Calculated properties

hexagonal Ru3Co intermetallic [P63/mmc, hexagonal]; HSE06; theoretical band-gap energy: 0.0 eV
rhombohedral Pt3In4 intermetallic [R-3m, rhombohedral]; r2SCAN; cell length a: 4.203 Å; c lattice constant: 28.91 Å